First-principles data

formula	symmetry	functional	remark	energy of mixing from Rh6Ni5 and Co6Ni5 in the P-1 structure [meV/atom]
Co2Rh4Ni5	P-1, no. 2	r²SCAN	doubtful	-1.267